Within MACE-MPA-0 (machine-learned potential), the double perovskite LiSr$_2$ReO$_6$ (100) surface [I4/m] (5.5 Å film) is found to have a surface energy σ of 0.91 J/m².
Within SevenNet-l3i5 (machine-learned potential), the (100) surface of TiNiSi2 [Pmn21] (3.8 Å film) is found to have a surface energy σ of 1.34 J/m².
Within WC, the ordered Ta$_{0.4}$Nb$_{0.6}$N (010) surface [Amm2] (22.2 Å film) (remark: doubtful: it includes the strain energy of another functional's geometry) is found to have a surface energy σ of 3.53 J/m².
Within LDA, the dizirconium silicide (101) surface [I4/mcm] (4.1 Å film) (remark: doubtful: it includes the strain energy of another functional's geometry) is found to have a surface energy σ of 2.22 J/m².
Within r²SCAN, the Ag$_2$NiSn (100) surface [P4/nmm] (6.2 Å film) (remark: doubtful: it includes the strain energy of another functional's geometry) is found to have a surface energy σ of 1.01 J/m².
Within PW91, the (0001) surface of alpha-Ti [P63/mmc] (9.2 Å film) (remark: doubtful: it includes the strain energy of another functional's geometry) is found to have a surface energy σ of 2.09 J/m². Experimentally, Ti (P63/mmc) has a mean surface energy of 1.7 J/m².
Within SevenNet-0 (machine-learned potential), the FeCoNi (100) surface [I4mm] (3.7 Å film) is found to have a surface energy σ of 2.42 J/m².
The (010) surface of Na2Au2PbGe [Cm] (9.3 Å film) was studied in PET-OMat-S (machine-learned potential), where its surface energy σ equals 0.44 J/m².